crystal & symmetry & system & functional & remark & result \\
\hline
ordered Sn0.25Si0.75C & P3m1 & neutral Sn vacancy defect, -1.5% biaxial epitaxial strain on (0001) (ordered-phase indexing), 32-atom simulation cell & PBEsol & - & mean outward shift of the defect site's first shell of neighbours -0.070 Å; largest shift of a host atom 0.164 Å \\
ScInAl2N4 & I-4 & Si substituting for In, under -1% of biaxial strain in the (001) plane, 1 in 4 & MACE-MPA-0+D3(BJ) (machine-learned potential) & - & substitution energy -2.09 eV \\
Li2CaGeO4(100) slab & I-42m & slab thickness = 7.7 Å & PBE & - & ionization potential 7.00 eV \\
Mn2Fe3(001) slab & C2/m & slab thickness = 8.8 Å & PBEsol & - & work function 4.12 eV \\
SnSi2Ge3 & Cmc21 & - & LDA & - & computed band gap 0.15 eV \\
ordered Ge0.5Si0.5O2(010) slab & Cmmm & slab thickness = 6.1 Å & PBEsol & - & electron affinity 5.44 eV \\
Ti2AlN & P63/mmc & neutral Ti vacancy, 32-atom cell & r2SCAN & - & density of states within about 0.4 eV of the Fermi level 0.413 states/eV per atom \\
BAlP2(11-20) slab & R3m & slab thickness = 7.0 Å & revTPSS & doubtful: it includes the strain energy of another functional's geometry & surface energy 0.67 J/m² \\